DFT results

| Crystal | Case | Functional | Remark | Result |
|---|---|---|---|---|
| C_3≡Si• defect near the interface of SiO2 on the polar faces of 4H-SiC | 0.8 Å into the 4H-SiC from interface 1, the Si face, (0001), of 4H-SiC against SiO2, total charge 0, reaction: Si-H → bare Si + H in a nearby bond | r2SCAN + transition-state theory with a kT/h prefactor | one path at one site in one model; the bonds that change differ from those named; the reactants have a lower arrangement; a lower spin state wasn't relaxed; the same calculation in HSE06 missed its lab check | decadic logarithm of the forward rate constant in 1/s, corrected for zero-point energy, at 125 °C -36.0; decadic logarithm of the forward rate constant in 1/s, corrected for zero-point energy, at 400 °C -15.8 |
| near-interface Si dangling bond with one Si–Si and two Si–O back bonds in a stack of SiO2 on Si0.75Ge0.25(110) coherently strained to Si | 1.4 Å into the amorphous SiO2 from interface 1, total charge 0, reaction: Si-H + H′2 → Si-H′ + HH′ | r2SCAN + transition-state theory with a kT/h prefactor | one path at one site in one model; the same calculation in HSE06 missed its lab check | decadic logarithm of the forward rate constant in 1/s, corrected for zero-point energy, at 125 °C -10.9; decadic logarithm of the forward rate constant in 1/s, corrected for zero-point energy, at 400 °C -0.9; log10 k_r (s⁻¹, ZPE-corrected, T = 125 °C) -17.2; log10 k_r (s⁻¹, ZPE-corrected, T = 400 °C) -4.7 |
| an O vacancy near the interface of amorphous La2O3 on amorphous SiO2 | 2.4 Å into the amorphous La2O3 from interface 1, total charge +1, reaction: H in the O vacancy → the vacancy + H on a nearby anion | HSE06 + transition-state theory with a kT/h prefactor | one path at one site in one model; may include a change elsewhere in the stack; not checked against measurements | decadic logarithm of the forward rate constant in 1/s, corrected for zero-point energy, at 125 °C -19.3; decadic logarithm of the forward rate constant in 1/s, corrected for zero-point energy, at 400 °C -5.9; log10 k_r (s⁻¹, ZPE-corrected, T = 125 °C) 4.4; log10 k_r (s⁻¹, ZPE-corrected, T = 400 °C) 8.1 |
| nitrogen vacancy near the interface of silicon (001) with Si3N4 | 2.1 Å into the amorphous Si3N4 from interface 1, total charge +1, reaction: among the atoms of the N vacancy + H2, a step that breaks Si-Si and H-H and forms Si-H and Si-H | HSE06 + transition-state theory with a kT/h prefactor | one path at one site in one model; a more direct path may be much lower; not checked against measurements | decadic logarithm of the forward rate constant in 1/s, corrected for zero-point energy, at 125 °C -1.7; decadic logarithm of the forward rate constant in 1/s, corrected for zero-point energy, at 400 °C 4.5; log10 k_r (s⁻¹, ZPE-corrected, T = 125 °C) -15.9; log10 k_r (s⁻¹, ZPE-corrected, T = 400 °C) -3.9 |
| missing O atom near the interface of amorphous Al2O3 with amorphous InGaZn4O7 | 2.6 Å into the amorphous InGaZn4O7 from interface 2, total charge 0, reaction: the O vacancy + H2 → 2 H on its cations | HSE06 + transition-state theory with a kT/h prefactor | one path at one site in one model; the start differs between HSE06 and r2SCAN; not checked against measurements | decadic logarithm of the forward rate constant in 1/s, corrected for zero-point energy, at 125 °C 0.3; decadic logarithm of the forward rate constant in 1/s, corrected for zero-point energy, at 400 °C 5.7 |
| oxygen vacancy near the interface of silicon (001) with Si4O5N2 | 0.8 Å into the amorphous Si4O5N2 from interface 1, total charge 0, reaction: among the atoms of Si-Si + H2, a step that breaks H-H and forms Si-H and Si-H | r2SCAN+rVV10 + transition-state theory with a kT/h prefactor | one path at one site in one model; a more direct path may be much lower; not checked against measurements | decadic logarithm of the forward rate constant in 1/s, corrected for zero-point energy, at 125 °C 4.5; decadic logarithm of the forward rate constant in 1/s, corrected for zero-point energy, at 400 °C 8.2; log10 k_r (s⁻¹, ZPE-corrected, T = 125 °C) -20.0; log10 k_r (s⁻¹, ZPE-corrected, T = 400 °C) -6.3 |
| Si dangling bond (backed by two Si and one O) near the interface of SiO2 on Si(001) (model 3) | 0.7 Å into the Si from interface 2, total charge 0, reaction: Si• + H2 → Si-H + H | LC-ωPBE + transition-state theory with a kT/h prefactor | one path at one site in one model; the released atom ends up bonded, not free; the same calculation in HSE06 missed its lab check | decadic logarithm of the forward rate constant in 1/s, corrected for zero-point energy, at 125 °C 4.9; decadic logarithm of the forward rate constant in 1/s, corrected for zero-point energy, at 400 °C 8.4; log10 k_r (s⁻¹, ZPE-corrected, T = 125 °C) 5.2; log10 k_r (s⁻¹, ZPE-corrected, T = 400 °C) 8.6 |
| missing O atom near the interface of amorphous Al2O3 with amorphous InGa3Zn2O8 | 0.7 Å into the amorphous Al2O3 from interface 1, total charge 0, reaction: the O vacancy + H2 → 2 H on its cations | HISS + transition-state theory with a kT/h prefactor | one path at one site in one model; the reactants have a lower arrangement; not checked against measurements | decadic logarithm of the forward rate constant in 1/s, corrected for zero-point energy, at 125 °C 8.5; decadic logarithm of the forward rate constant in 1/s, corrected for zero-point energy, at 400 °C 10.5 |